When the (210) facet of SrAu$_2$Zn$_9$ in I4$_1$/amd is calculated with DFT-r2SCAN, the E$_{vac}$ − E$_F$ is 3.84 eV.
We ran r²SCAN+rVV10 on Ag$_2$OsBr$_6$ in R$\bar{3}$ and found that its average volume per atom is 26.2 Å³/atom.